Simulation summary

According to transition-state theory on optB88-vdW//r2SCAN+rVV10 (no better than guessing on published processes), the initial uptake of tetrakis(dimethylamido)hafnium after the inhibitor 3-hexyne (100 Pa; a full layer wherever it stays) on bare tungsten(110) versus amorphous HfO2, OH coverage 6.7 nm⁻² (under 10 Pa of precursor) (remark: r2SCAN+rVV10 missed its lab check on sticking probabilities; first steps on ideal surfaces, not a film's selectivity; one patch of a glass that a learned potential made; this approach missed its lab check on selectivity; uptake on W(110) is rough) has a log10 of the uptake rate ratio of W(110) to HfO2 at 150 °C of -20.1, a log10 of the uptake rate ratio of W(110) to HfO2 at 250 °C of -18.3 and a log10 of the uptake rate ratio of W(110) to HfO2 at 350 °C of -17.1.